HfMnRhGe (F-43m, cubic) was studied in PET-OMat-S+D3(BJ) (machine-learned potential), where its Voigt–Reuss–Hill shear modulus equals 93.29 GPa, its Young's modulus (Voigt–Reuss–Hill average) equals 242.6 GPa, its single-crystal elastic constant C11 equals 352.4 GPa, its single-crystal elastic constant C12 equals 127.4 GPa, its single-crystal elastic constant C44 equals 82.32 GPa and its Poisson's ratio ν<sub>H</sub> in the Hill approximation equals 0.300.

Within r²SCAN, D019 Ni<sub>3</sub>In (NM calculation) is found to have a near-Fermi-level density of states (DOS, window half-width ≈ 0.2 eV) of 1.339 states/eV per atom.

Within LDA, YInCu<sub>2</sub>O<sub>2</sub>Se<sub>2</sub> (P4mm, tetragonal) is found to have a near-Fermi-level density of states (DOS, window half-width ≈ 0.2 eV) of 0.236 states/eV per atom.

Ti<sub>4</sub>CoNiAl<sub>5</sub> (Pm, monoclinic) ((010) biaxial strain, ε = -1%) was studied in EAM (force field) (remark: doubtful: it relaxed to a cell whose proportions differ from the given one's by over 8%), where its total energy per atom referenced to zero strain equals 1.260 meV per atom and its direction-averaged in-plane stress σ<sub>ip</sub> (positive for tension) equals -1.224 GPa.

CeCu2Pb2 (I4/mmm) was studied in GGA-PBEsol, where its atomic volume equals 22.1 Å³/atom.

Within rev-vdW-DF2, CoGeOS (P4/nmm, tetragonal) is found to have a R(589 nm) of 46.12 %, an index of refraction at 589 nm of 1.764, an optical constant k at λ = 589 nm of 2.336, an index of refraction at 193 nm of 2.041 and an optical constant k at λ = 193 nm of 1.183.

Within HSE06+D3(BJ), Ti2S2TeSe (Pmc21) (on the lattice of Sn2S2TeSe) is found to have a calculated E<sub>g</sub> (direct) of 0.765 eV.

Within PET-OMat-S (machine-learned potential), Sr<sub>2</sub>IrPtSi<sub>2</sub> (P-4m2, tetragonal) is found to have a single-crystal elastic constant C44 of 25.45 GPa, a Poisson's ratio ν<sub>H</sub> in the Hill approximation of 0.257, a polycrystalline longitudinal elastic wave velocity v<sub>l</sub> of 3.968 km s⁻¹, a transverse sound velocity v<sub>t</sub> of the polycrystalline aggregate of 2.269 km s⁻¹ and a Debye temperature from elastic constants of 258.5 K.

Within r²SCAN, MgTi<sub>2</sub>O<sub>4</sub> (Cmcm, orthorhombic) is found to have a cell parameter a of 2.879 Å, a b of 9.580 Å, a length of lattice vector c of 9.919 Å, a crystal density of 4.469 g/cm³, a nearest-neighbor distance averaged over all atoms of 2.028 Å and a shortest center-to-vertex distance in the Mg coordination polyhedron of 2.058 Å. Measurements on MgTi2O4 (spinel, Fd-3m) find a density of 4.05 g/cm³ (pycnometry).

Within GGA-PBEsol, HfSi5CGe5 (P3m1) is found to have an atomic volume of 20.3 Å³/atom.

Rb<sub>2</sub>Li<sub>4</sub>UO<sub>6</sub> (P-3m1, trigonal) was studied in PBEsol+U+D3(BJ), where its electron band mass equals 3.01 m_e.

Within r²SCAN, Nb<sub>6</sub>Cr (C2/m, monoclinic) is found to have a crystal density of 8.471 g/cm³, a nearest-neighbor distance averaged over all atoms of 2.727 Å, a cell parameter a of 10.24 Å, a b of 3.233 Å, a length of lattice vector c of 7.312 Å and a lattice parameter β (conventional cell) of 99.21 °.

Cu3Sn (P63/mmc) was studied in LDA (remark: doubtful), where its near-Fermi-level density of states (DOS, window half-width ≈ 0.2 eV) equals 0.278 states/eV per atom.

NaSbTe<sub>2</sub> (P1, triclinic) (P1 configuration, 58% heteroatomic pairs) was studied in LDA, where its harmonic average of the effective mass of holes over crystal directions equals 0.821 m_e.

W<sub>2</sub>MoCo<sub>3</sub> (Pmm2, orthorhombic) (+2.4% equibiaxial strain in (010), other strain components zero) was studied in HSE (remark: doubtful: the k-mesh, or the interpolation on it, may be too coarse), where its near-Fermi-level density of states (DOS, window half-width ≈ 0.2 eV) equals 0.660 states/eV per atom.

Nb8Au (I4/mmm) was studied in PET-OMAD-S (machine-learned potential) (remark: without LO-TO splitting), where its top zone-centre optical mode equals 202 cm^-1.